First-principles data

crystal  system  functional  remark  result
free pair of neutral argon and germanium atoms  lowest-energy spin-unrestricted solution found  scalar-relativistic ωB97M-V  unlike r2SCAN's  net unpaired electron count at an internuclear distance of 0.3 Å 0.00; net unpaired electron count at an internuclear distance of 0.5 Å 2
free pair of neutral xenon and lutetium atoms  lowest-energy spin-unrestricted solution found  scalar-relativistic r2SCAN  -  net unpaired electron count at an internuclear distance of 3.5 Å 1; net unpaired electron count at an internuclear distance of 3.75 Å 1
an isolated pair of neutral C and Zn atoms  lowest electronic state found, spin-unrestricted  scalar-relativistic r2SCAN  spin-contaminated, so the true ground state's may differ  net unpaired electron count at an internuclear distance of 1.8 Å 2
free pair of neutral helium and lanthanum atoms  lowest-energy spin-unrestricted solution found  scalar-relativistic r2SCAN  -  net unpaired electron count at an internuclear distance of 0.15 Å 3; net unpaired electron count at an internuclear distance of 0.2 Å 3; net unpaired electron count at an internuclear distance of 0.25 Å 3; net unpaired electron count at an internuclear distance of 0.3 Å 3; net unpaired electron count at an internuclear distance of 0.35 Å 1; net unpaired electron count at an internuclear distance of 0.5 Å 3